{"compound": "V2Ni3", "space_group": "I4/mmm", "method": "hybrid DFT (HSE06)", "lowest optical phonon at the zone centre (negative if imaginary) [cm⁻¹]": 120.3}
{"compound": "monoclinic Hf₂Nb₇", "space_group": "C2/m, No. 12", "method": "hybrid DFT (HSE06)", "calculated band gap [eV]": 0.0}
{"compound": "tetragonal MgTaCu₂", "space_group": "P4/mmm, No. 123", "method": "LAK", "volume [Å³ per atom]": 15}
{"compound": "tetragonal Zn₂MgAl₂", "space_group": "I4/mmm, No. 139", "method": "HISS", "density of states within about 0.2 eV of the Fermi level [states/eV per atom]": 0.221}
{"compound": "rhombohedral RbBiSe₂", "space_group": "R3̄m, No. 166", "method": "DFT-PBEsol", "density [g/cm³]": 5.987, "mean distance to the nearest neighbour [Å]": 3.067, "lattice constant a [Å]": 4.273, "lattice constant c [Å]": 23.80, "mean distance from the Se site to its 3 nearest neighbours [Å]": 2.956}
{"compound": "Ag2PS3", "space_group": "Imm2", "method": "MACE-MPA-0 (machine-learned potential)", "lowest optical phonon at the zone centre (negative if imaginary) [cm⁻¹]": 46.09}
{"compound": "tetragonal Rh₅Co", "space_group": "P4/mmm, No. 123", "system": "6 GPa", "method": "DFT-PBEsol", "density of states within about 0.4 eV of the Fermi level [states/eV per atom]": 1.341, "highest zone-centre vibration of the computed cell [cm⁻¹]": 269.4, "largest spin moment on one atom [μB]": 1.476}
{"compound": "rhombohedral NaAgN₂O₆", "space_group": "R3̄, No. 148", "method": "PBEsol+D3(BJ)", "volume [Å³ per atom]": 12}